Computed values

Sc9ZrAl2 in P4/mmm, neutral Al-on-Sc antisite (site 1 of 4), 24-atom cell / SCAN+rVV10 / density of states within about 0.4 eV of the Fermi level 1.199 states/eV per atom